First-principles data

rhombohedral HgSnS2 (space group R3m, No. 160) | optB88-vdW | effective mass of electrons: 0.17 mₑ